{"formula": "In3La", "sg": "Pm-3m", "case": "on the lattice of LuIn3", "xc": "DFT-LDA", "remark": "doubtful", "density of states within about 0.2 eV of the Fermi level [states/eV per atom]": 0.509, "mean Fermi velocity [10⁵ m/s]": 5.795}
{"formula": "BiSbTe3", "case": "sheet, -0.75% biaxial strain in its plane", "xc": "MACE-MPA-0 (machine-learned potential)", "energy relative to the unstrained cell [meV/atom]": 0.777, "mean in-plane stress, positive in tension [N/m]": -0.502}
{"formula": "ZrTiO4", "sg": "I-4m2", "case": "+1% biaxial strain in the (001) plane", "xc": "PBEsol+D3(BJ)-ATM", "hole mass (harmonic mean over directions) [m_e]": 2.319, "energy relative to the unstrained cell [meV/atom]": 2.121, "mean in-plane stress, positive in tension [GPa]": 2.700}
{"formula": "D022 Ni3V", "xc": "DFT (PBE)", "density of states within about 0.2 eV of the Fermi level [states/eV per atom]": 0.671, "mean Fermi velocity [10⁵ m/s]": 2.728}